Mg3CdTe4 (space group P-4m2), temperature: 600, bands: hse06, carriers: electrons, doping: 19 by strained cells' levels (r2SCAN, without spin-orbit coupling) → electron DP constant 3.7 eV
MgHgO2 (space group R-3m) by ensemble Monte Carlo (on r2SCAN's valleys corrected by HSE06) (remark: with imaginary phonons left out) → electron v$_{d}$,max (600 K) 1.297 10⁷ cm/s, field E at which electron v$_{d}$ reaches 90% of v$_{max}$ at 600 K 260 kV/cm, longitudinal electron mobility (∥ E, Monte Carlo, 600 K) 75 cm2/V·s, mean electron energy ⟨E⟩ (F = 100 kV/cm, T = 600 K) 0.100 eV, mean electron velocity over the first 50 nm of travel (E = 100 kV/cm, T = 600 K) 0.60 10⁷ cm/s, electron v$_{d}$ at 100 kV/cm, 600 K 0.63 10⁷ cm/s
SrLaBi (space group I4/mmm), (001) surface by r2SCAN+rVV10 → E$_{surf}$ 0.50 J/m^2
Ta3NbC4 (space group Cmmm) by Eliashberg theory (on r2SCAN's linear response, with PBEsol's spin-orbit correction) → intrinsic coherence length ξ$_{0}$ (r²SCAN, SOC-corrected where applicable) 49 nm, product λ⟨ω²⟩ of EPC constant and mean square phonon frequency in r2SCAN, with any SOC correction 1246 meV², logarithmic average phonon frequency ω$_{log}$ in r2SCAN, including any spin-orbit correction 21.5 meV
ordered In$_{0.5}$Ga$_{0.5}$AlO$_{3}$ (space group C2/c, No. 15) by a thermal average over PBEsol's bands (fitted to HSE06's) → electron conductivity mass m*$_{c}$ from the HSE06 band structure 0.369 m₀, valence-band conductivity effective mass based on HSE06 bands 2.559 m₀
rhombohedral V-W-Mn-Co compound VWMnCo₉ (space group R3m, no. 160) by r2SCAN → ΔH$_{f}$ 0.08 eV atom⁻¹
Y$_{6}$Ag$_{2}$In (space group Immm, No. 71) by r2SCAN → net spin moment 0.00 μB/atom
CaTi$_{2}$SnO$_{6}$ (space group Amm2, No. 38) by DD-r2SCANH with spin-orbit coupling → calculated bandgap energy 3.32 eV